First-principles data

the vapor-phase ligand metathesis of Ta(CH3O)5 with AlCl3 giving Ta(CH3O)4Cl and Al(CH3O)Cl2 was studied in ωB97X-D3(BJ), where its new Ta–Cl bond length in the first product equals 2.39 Å, its Mayer bond order between the newly bonded Ta and Cl atoms in the first product equals 0.93, its partial atomic charge (Hirshfeld) on Ta in product 1 equals 0.82 e, its length of the newly formed Al–O bond in the second product equals 1.67 Å, its MBO of the newly formed Al–O bond in product 2 equals 1.25 and its Hirshfeld (stockholder) charge on the second product's Al atom equals 0.60 e.